Computed values

We ran B2GP-PLYP-D3(BJ)//ωB97X-D3(BJ) on Cl atom loss from gaseous MoOCl4 to form MoOCl3 (remark: not checked against measurements) and found that its bond dissociation energy at 0 K is 2.21 eV.
When gas-phase NbF5(CO) fragmentation yielding NbF5 and CO is calculated with r²SCAN-D4//ωB97X-D3(BJ) (remark: not checked against measurements), the bond dissociation energy at 0 K is 0.34 eV.
We ran B2GP-PLYP-D3(BJ)//ωB97X-D3(BJ) on the gas-phase dissociation SiMe2(NEt2) → SiMe2 + NEt2 (remark: not checked against measurements) and found that its bond dissociation energy at 0 K is 2.94 eV.
We ran PBE0-D3(BJ)//ωB97X-D3(BJ) on the gas-phase dissociation Mo(NtBu)2(OH)2 → Mo(NtBu)2(OH) + OH (remark: not checked against measurements) and found that its bond dissociation energy at 0 K is 4.30 eV.
When Br atom loss from gaseous HfCl2Br to form HfCl2 is calculated with ωB97M-V//ωB97X-D3(BJ) (remark: not checked against measurements), the bond dissociation energy at 0 K is 4.27 eV.
We ran PBE0-D3(BJ)//ωB97X-D3(BJ) on the gas-phase dissociation GeMe2(OMe)2 → GeMe(OMe)2 + CH3 (remark: not checked against measurements) and found that its bond dissociation energy at 0 K is 3.34 eV.
We ran r²SCAN-D4//ωB97X-D3(BJ) on the gas-phase dissociation In(allyl)Me → In(allyl) + CH3 (remark: not checked against measurements; a structure keeps a stray imaginary mode) and found that its bond dissociation energy at 0 K is 0.72 eV.
When the gas-phase dissociation NbF2Cl3 → NbFCl3 + F is calculated with ωB97M-V//ωB97X-D3(BJ) (remark: not checked against measurements), the bond dissociation energy at 0 K is 4.65 eV.